Calculated properties

Formula, Space group, System, Method, Calculated smallest direct gap [eV]
ordered Sn0.5Ge0.5Se2, C2/c, "two-dimensional crystal, 1L nanosheet", DFT-r2SCAN, 0.785